| compound | case | theory | remark | result |
|---|---|---|---|---|
| the reaction SiCl3N(C(CH3)(NCH3))(CH3)* → SiCl2N(C(CH3)(NCH3))(CH3)* + Cl* on Si-terminated MnP-type RhSi(011) (axes b < a < c) | - | optB88-vdW//rev-vdW-DF2 | the same calculation in rev-vdW-DF2 missed its lab check; a lower, chelated state may have been missed; the saddle is mainly another motion than the bond's breaking | energy barrier for the surface reaction from the adsorbed initial state 0.44 eV |
| SiHF₃* → SiHF₂* + F* on Rh(111) | - | optB88-vdW//rev-vdW-DF2 | the same calculation in rev-vdW-DF2 missed its lab check; it probably has a faster way to split; DFT didn't follow the whole path | energy barrier for the surface reaction from the adsorbed initial state 0.88 eV; ETS − E(gas-phase reactant) 0.58 eV |
| CCCCC* dissociation into CCCC* and C* on Ir(211) | - | rev-vdW-DF2 | this method missed its lab check | energy barrier for the surface reaction from the adsorbed initial state 1.36 eV |
| I atom transfer from adsorbed MoI₃ to the Si-terminated (112) surface of tetragonal MoSi₂, leaving MoI₂* | - | optB88-vdW//rev-vdW-DF2 | the same calculation in rev-vdW-DF2 missed its lab check | energy barrier for the surface reaction from the adsorbed initial state 0.00 eV |
| surface dissociation step CH₃O* + * → CH₃* + O* on Si/Ti-terminated Ti₅Si₃(0001) | - | optB88-vdW//rev-vdW-DF2 | the same calculation in rev-vdW-DF2 missed its lab check; the program warned about an electronic state | energy barrier for the surface reaction from the adsorbed initial state 0.90 eV |
| SiBr₃N(CH₃)₂* → N(CH₃)₂* + SiBr₃* on Si-terminated tetragonal WSi₂(112) | - | r2SCAN+rVV10//rev-vdW-DF2 | the same calculation in rev-vdW-DF2 missed its lab check; the saddle is mainly another motion than the bond's breaking; further bonds break past the saddle | energy barrier for the surface reaction from the adsorbed initial state 1.06 eV; ETS − E(gas-phase reactant) -0.06 eV |
| on Mo(110), the step Mo(CH₃C(CH₂)(CH₃)N)(a) → Mo(a) + CH₃C(CH₂)(CH₃)N(a) | - | optB88-vdW//rev-vdW-DF2 | the same calculation in rev-vdW-DF2 missed its lab check; an earlier saddle may be higher | energy barrier for the surface reaction from the adsorbed initial state 0.25 eV |
| AlHBr* → AlBr* + H* on the Al-terminated Al₃Ti(110) surface | - | RPBE//rev-vdW-DF2 | - | energy barrier for the surface reaction from the adsorbed initial state 0.35 eV |
| surface dissociation step NH₃* + * → NH₂* + H* on Co/Si-terminated CoSi(100) | - | rev-vdW-DF2 | this method missed its lab check | energy barrier for the surface reaction from the adsorbed initial state 1.18 eV; ETS − E(gas-phase reactant) -0.05 eV |
| reaction Ni(iPr-dad)* → Ni(CH3CH(CH3)NCHCNCH(CH3)CH3)* + H* on Si-terminated NiSi2(111) | iPr-dad: 1,4-diisopropyl-1,4-diazabutadiene | r2SCAN+rVV10//rev-vdW-DF2 | the same calculation in rev-vdW-DF2 missed its lab check | energy barrier for the surface reaction from the adsorbed initial state 1.25 eV |
| CH₂N* → HCN* + H* on Si-terminated HfSi(210) (b < c < a) | - | optB88-vdW//rev-vdW-DF2 | the same calculation in rev-vdW-DF2 missed its lab check | energy barrier for the surface reaction from the adsorbed initial state 1.21 eV |
| Al(CH₃)₂ClI_ad → Al(CH₃)₂Cl_ad + I_ad on Al-terminated γ-TiAl (110) | - | optB88-vdW//rev-vdW-DF2 | the same calculation in rev-vdW-DF2 missed its lab check | energy barrier for the surface reaction from the adsorbed initial state 0.59 eV |
| surface reaction SiCl₂F₂* → SiClF₂* + Cl* on the Si-terminated IrSi(011) surface (axes b < a < c) | - | r2SCAN+rVV10//rev-vdW-DF2 | the same calculation in rev-vdW-DF2 missed its lab check | energy barrier for the surface reaction from the adsorbed initial state 0.69 eV; ETS − E(gas-phase reactant) 0.23 eV |
| surface dissociation step SiH₃CH₂CHCH₂* + * → SiH₂CH₂CHCH₂* + H* on Ni/Si-terminated NiSi(111) | - | rev-vdW-DF2 | this method missed its lab check | energy barrier for the surface reaction from the adsorbed initial state 0.19 eV; ETS − E(gas-phase reactant) -1.54 eV |
| elementary step SiF₂CH₃* + * → CH₃* + SiF₂* on Ru(0001) | - | r2SCAN+rVV10//rev-vdW-DF2 | the same calculation in rev-vdW-DF2 missed its lab check | energy barrier for the surface reaction from the adsorbed initial state 0.27 eV |
| the reaction COH* → OH* + C* on Pt(111) | - | rev-vdW-DF2 | this method missed its lab check | energy barrier for the surface reaction from the adsorbed initial state 2.00 eV |